Bi3Sb9Se10Cl2Te6 (P1) (middle pair) was studied in rVV10 (remark: doubtful), where its E_int of the pair (< 0 for attraction) equals 0.085 eV.
Within rVV10, a neutral titanium-on-nickel antisite (TiNi) (8-fold site) in TiNi2Te3 (P21/m) (24-atom cell) is found to have a N(E) within ~0.4 eV of EF of 0.681 states/eV per atom.
SrCaCu4O6 (Pmm2) was studied in GGA-PBEsol, where its mean nearest-neighbour (NN) distance of calcium for a coordination number of 8 equals 2.574 Å.
A silver-on-nickel substitution (AgNi) (site 5 of 5) in Co2Pd7Ni5 (P3m1) (20% Ag) was studied in r²SCAN, where its N(E) within ~0.4 eV of EF equals 0.953 states/eV per atom, its spin polarization near EF equals -60.42 %, its net μ_spin per cell equals 9.421 μB and its largest atomic spin magnetic moment equals 2.211 μB.
A tin-on-titanium substitution (SnTi) (site 1 of 2) in ZrTi2NbN4 (P4mm) (1 in 8) was studied in HSE12s, where its N(E) within ~0.4 eV of EF equals 0.325 states/eV per atom.
Within HSE, a (11-20)-oriented film of CuCoS2 (about 12 Å thick (on the ordered crystal's own axes), with Ni for the outermost Co) is found to have a calculated E_gap of 0.0 eV.
A neutral N interstitial in Yb5Ag3 (Fmmm) (32-atom cell, Yb-rich) was studied in HSE (remark: doubtful: it includes the strain energy of another functional's geometry), where its E_f equals -1.4 eV.
ScIn3S6 (P21/m) was studied in HSE, where its calculated E_gap equals 2.1 eV.
A bismuth-on-selenium substitution (BiSe) (next to 1 Ga and 2 In) in In3GaSe2S2 (Cm) (1 in 6) was studied in HSE06+D3(BJ), where its calculated largest energy gap near the Fermi level equals 0.538 eV, its calculated electronic gap between occupied and empty levels equals 0.493 eV, its net μ_spin per cell equals 1 μB and its largest atomic spin magnetic moment equals 0.254 μB.
Within mBEEF, RbKScSbTe4 (P2/m) is found to have a calculated E_gap of 1.3 eV.
The (101) facet of TaW6 (I4/mmm) (9.4 Å film) was studied in r2SCAN+SOC, where its work function equals 4.1 eV.
Within r²SCAN, the (10-10) facet of LuPdAl (P-62m) (12.4 Å film) (remark: doubtful) is found to have a N(E) within ~0.2 eV of EF of 0.661 states/eV per atom.
A (101) film of ZrTiAg (about 10 Å thick, with Li for the outermost Ag) was studied in r²SCAN, where its N(E) within ~0.2 eV of EF equals 0.815 states/eV per atom, its spin polarization near EF equals 14.59 % and its largest atomic spin magnetic moment equals 1.140 μB.
Within CAM-B3LYP, an antimony-on-zinc substitution (SbZn) (site 2 of 3) in 6H-ZnS (1 in 18) is found to have a calculated largest energy gap near the Fermi level of 4.110 eV, a calculated electronic gap between occupied and empty levels of 4.110 eV, a net μ_spin per cell of 1 μB and a largest atomic spin magnetic moment of 0.390 μB. Experiment gives undoped ZnS (6H, P63mc) a band gap of 3.84 eV.
Within HSE, a (100)-oriented film of Ir4Al (about 9 Å thick ({310} on the underlying cubic axes)) is found to have a calculated E_gap of 0.0 eV.
K4HClBr2 (P2/m) was studied in AM05, where its calculated largest energy gap near the Fermi level equals 3.780 eV and its calculated electronic gap between occupied and empty levels equals 3.780 eV.
Within r²SCAN, Pd13Ni2 (P-1) is found to have a N(E) within ~0.4 eV of EF of 1.116 states/eV per atom, a spin polarization near EF of -40.42 % and a largest atomic spin magnetic moment of 1.248 μB.
A niobium-on-hafnium substitution (NbHf) in Hf4InSn (P4/mcc) (1 in 16) was studied in HSE (remark: doubtful: it includes the strain energy of another functional's geometry), where its energy of substitution equals 0.4 eV.
An yttrium-on-barium substitution (YBa) in BaCa2Mg (C2/m) (1 in 8) was studied in r²SCAN, where its cell length a equals 8.167 Å, its unit-cell edge length b equals 8.171 Å, its cell parameter along the c axis equals 10.73 Å, its average of the 4 shortest interatomic distances from the doping site equals 3.305 Å and its change in average atomic volume equals -2.654 %.
Within HSE, the (10-10) facet of Ta2Co3Sn (P63/mmc) (12.9 Å film) is found to have a work function of 4.6 eV.
A gallium-on-aluminum substitution (GaAl) in Hf2Ta2AlC3 (P63/mmc) (25% Ga) was studied in r²SCAN, where its N(E) within ~0.4 eV of EF equals 0.244 states/eV per atom.
HfMoSn2Se8 (C2/m) was studied in HSE12s (remark: not the ground state), where its largest atomic spin magnetic moment equals 1.650 μB.
Within GGA-PBEsol, Pb substituting for Ti (site 1 of 7) in Ti7WC6N2 (Pm) (1 in 14) is found to have a N(E) within ~0.4 eV of EF of 0.307 states/eV per atom.
Within PBEsol+DMFT, NbAu2 (P6/mmm) is found to have a max. long-lived d moment (PM state) of 0.134 μB and a largest instantaneous d-shell magnetic moment of 1.778 μB.
Within r²SCAN, a neutral silicon-on-carbon antisite (SiC) (site 2 of 7) in GeSi7C7Sn (Cm) (48-atom cell) is found to have an average outward displacement of the defect's nearest neighbors of 0.263 Å and a maximum change in position of a host atom of 0.277 Å.
Within GGA-PBEsol, a sheet of Te2As2Se is found to have an EA of 4.1 eV.
Within GGA-PBEsol, a (001)-oriented film of Ti5WRu6 (about 13 Å thick ({110} on the underlying cubic axes)) is found to have a N(E) within ~0.2 eV of EF of 0.632 states/eV per atom.
Within r2SCAN+rVV10+SOC, an isolated sheet of HfTaS2Se2 (C2/m) (4 layers) is found to have a N(E) within ~0.2 eV of EF of 0.393 states/eV per atom.
Within HSE, a zinc-on-platinum substitution (ZnPt) in ScRh2PtB (P2/m) (1 in 6) is found to have a N(E) within ~0.4 eV of EF of 0.156 states/eV per atom.
Within r²SCAN, a phosphorus-on-sulfur substitution (PS) (site 5 of 5) in Cd6S5Se (P1) (1 in 10) (remark: doubtful: the moment doesn't fit the electron count, so bands are partly filled on this k-mesh) is found to have a net μ_spin per cell of 0.883 μB and a largest atomic spin magnetic moment of 0.217 μB.
MgSiSbAs (I212121) was studied in PET-OMAD-S (machine-learned potential), where its GH equals 21.10 GPa, its Hill Young's modulus EH equals 55.61 GPa, its isotropic Poisson ratio (VRH) equals 0.318, its longitudinal acoustic velocity (polycrystalline average) equals 4.490 km s⁻¹, its isotropic aggregate VS equals 2.320 km s⁻¹ and its Debye temperature from elastic constants equals 259.8 K.
Cd4HgS2Te3 (Cm) was studied in Stillinger-Weber (force field), where its B0 equals 48 GPa.